According to r2SCAN+rVV10, one Ag adatom on strained Cu(111) (ε<sub>xx</sub> = ε<sub>yy</sub> = +1.5%) has a distance to the nearest Cu atom (at its lowest site) of 2.54 Å, a height above the clean surface's outermost atom (at its lowest site) of 2.03 Å, a Bader charge (at its lowest site) of 0.01 e, a magnitude of its Hirshfeld spin moment (at its lowest site) of 0.00 μB and an energy in the hcp hollow less that in the fcc hollow of 0.009 eV.